4H-carborundum (#186), Fe interstitial, 4H phase, defects with charge -2, ignoring phonon scattering by free carriers, mean over crystal directions / HSE06 (partly with r²SCAN force constants) + T-matrix and Boltzmann transport (remark: the same calculation in r2SCAN missed its lab check on dopants that give free carriers; the defect's scattering is probably a little low; from a small supercell, whose images affect the defect strongly) / lattice heat conductivity for 1 × 10¹⁷ defects per cubic centimetre at 300 K 470 W/mK / lattice thermal conductivity at 300 K for a defect concentration of 1 × 10¹⁸ cm⁻³ 459 W/mK / phonon contribution to the thermal conductivity at 300 K with 1 × 10¹⁹ defects per cm³ 381 W/mK / lattice heat conductivity for 1 × 10²⁰ defects per cubic centimetre at 300 K 207 W/mK
InGaZnO4 (R3m) with Hf on 6.25% of the Zn sites (7.7×10²⁰ cm⁻³), crystal with Ga and Zn in separate layers, periodic array of neutral dopants, at the undoped r2SCAN lattice, no spin-orbit coupling / r2SCAN meta-GGA (remark: not checked against measurements) / height of the Fermi level above the conduction band bottom for rigid-band doping of the pure crystal to the same free-electron density 1.415 eV / rigid-band DOS at E_F of the host at the same n-type carrier concentration 2.2e+21 per eV per cm³
amorphous SiO2 with 4.1 OH per nm², reaction O-[C3H9Si]* + Mo(NMe2)4 → O-Mo(NMe2)3* + [C3H9Si]NMe2 (Mo(NMe2)4 = tetrakis(dimethylamido)molybdenum) at a full inhibitor layer of (dimethylamino)trimethylsilane (bound by SiMe3(NMe2) + H* → SiC3H9* + C2H7N; 2.8 per nm²), 1.45 nm² cell / r²SCAN+rVV10 (remark: one patch of a glass that a learned potential made; the slab has a lower form) / d(Si–N) of the reacting pair at the TS 1.90 Å / d(Mo–O) of the reacting pair at the TS 2.40 Å / d(Si–O) of the reacting pair at the TS 2.34 Å / d(Mo–N) of the reacting pair at the TS 2.20 Å
the gas-phase reaction TiBr4 + H2S → TiBr3(SH) + HBr / ωB97M(2)//PBE0-D3(BJ) (remark: not checked against measurements; the barrier from the reactants' complex may be much higher) / Δ‡H (one step, 298 K, from separated reactants) 96.5 kJ mol⁻¹
an interstitial N2 molecule in amorphous In-Ga-Zn oxide (In:Ga:Zn = 1:2:1), at a site beside a void where it rests at charge 0 as an N2 molecule, with N bonded to no metal, and N bonded to no metal, Fermi level at the conduction band minimum, against N2 gas / HSE06 hybrid DFT (remark: a learned potential made the glass; not checked against measurements; without dispersion; one site in one model) / E^f (q = 0) 1.33 eV
Al(CH3CH(CH3)O)Cl(ads) on Al3Ti(110) (Al-terminated) / r²SCAN+rVV10//rev-vdW-DF2 (remark: the same calculation in rev-vdW-DF2 missed its lab check) / ΔE_f (vs. Al(s), CH4(g), H2O(g), HCl(g), H2(g)) -1.56 eV
Ni(iPr-amd)2 adsorbed on Ni/Si-terminated NiSi(111) precovered with 2.6 H per nm², 1.54 nm² cell, iPr-amd: N,N'-diisopropylacetamidinate / optB88-vdW//rev-vdW-DF2 (remark: the same calculation in rev-vdW-DF2 missed its lab check on clean surfaces; the surface itself rearranges; the layer rearranges into a higher form than its reference, and a lower one may exist; it binds differently on the clean surface) / ΔΔE_ads vs. clean surface (positive = weaker binding) 0.67 eV
O-covered Ir(111) (0.25 ML, fcc sites, 2×2), Cl atom (bonded to W, and to Ir of the surface; one of 2 alike) of intact adsorbed WCl5, adsorbate coverage of 0.98 per nm² / RPBE ΔSCF on r²SCAN+rVV10 geometries (remark: its lab check passed, but had no case like this; a bond of the surface opens) / chlorine 2p3/2 electron binding energy below the Fermi level after calibration against a single experimental peak 198.32 eV
gaseous Ir(O)H⁻, doublet, anion of: hydridooxoiridium / ωB97X-D3(BJ) / R_Ir–O 1.717 Å / R_Ir–H 1.607 Å / angle between the Ir–H and Ir–O bonds 124 °
V_C near the interface of SiO2 on the polar faces of 4H-SiC, SiO2 on C-face 4H-SiC(000-1), interface 2, 5.8 Å deep in the 4H-SiC, site with 4 Si neighbours / HSE06 hybrid DFT (remark: one site in one model; this method missed its lab check) / thermodynamic charge-state transition energy (+1/0) measured from the valence band top of amorphous SiO2 4.12 eV / E_CBM(a-SiO2) − ε(+1/0) 3.35 eV / (0/-2) charge transition level above the VBM of 4H-SiC 2.70 eV / 0/-2 charge-transition level with respect to the 4H-SiC CBM, positive below it 0.44 eV / thermodynamic charge-state transition energy (0/-2) measured from the valence band top of amorphous SiO2 5.14 eV / E_CBM(a-SiO2) − ε(0/-2) 2.34 eV
GaN (gallium(III) nitride), N-site F next to a vacant Ga site, charge +1, spin 1, about Cs symmetry, nucleus: N with 3 Ga at 1.92 to 1.93 Å, with the most spin, mean of 2 alike / PBEsol on HSE06 geometries (remark: the ground state is unsure) / a_iso(¹⁴N) 11.8 MHz / nitrogen-14 anisotropic hyperfine parameter (A∥ − a)/2 14.4 MHz / quadrupolar coupling constant C_Q for nitrogen-14 2.48 MHz / atomic spin population (Voronoi partitioning) 0.642 electrons
the gas-phase dissociation Zr(SH)3 → Zr(SH)2 + SH / r²SCAN-D4//ωB97X-D3(BJ) (remark: not checked against measurements; a ground state's spin is unsure) / BDE at 0 K 3.95 eV
gas-phase negative ion formation via e⁻ + CHI2 → CHI + I⁻ / PBE0-D3(BJ)//ωB97X-D3(BJ) (remark: not checked against measurements; a ground state's spin is unsure) / thermochemical threshold at 0 K -0.22 eV
reaction of H2O2 with Al(OH)F(H2O)–OAl(OH)2(H2O) (model compound for Al2O3) in water that cleaves the Al–O linkage but not the reagent's O–O bond, with 3 extra explicit water molecules and 1 M etchant, route where the new group first attaches to the metal / ωB97M-V/SMD//B3LYP-D4 (remark: this method missed its lab check; includes the metal's uptake of water; the metal may hold too few waters; forms with a further bridge, which can be much lower, were left out) / relative electronic energy of the product complex (separated reactants set to zero) -60.6 kJ mol⁻¹
atomic N adsorbed on hydroxylated β-Ga2O3(010), with 5.8 terminal OH and 5.8 bridging OH per nm², coverage 0.73 per nm², reacted: NOH (with OH from the surface, on Ga) / HSE06-D3//r²SCAN+rVV10 (remark: not checked against measurements; other products may be lower) / reaction energy for chemisorption from the gas, with reaction at the surface (negative = exothermic) -1.77 eV
the aqueous cleavage of the Si-Cl bond of SiH(SiH3)2-Cl (a cluster model of silicon after a halogen's etch) by water (helped by HF), 3 further explicit waters, etchant at 1 mol/L, associative path / r²SCAN-D4/SMD//B3LYP-D4 (remark: this method missed its lab check; the change with temperature is unreliable; rough, as its top isn't a saddle) / log10 of the Eyring rate constant per bond (s⁻¹) at 80 °C and 1 M etchant 5.9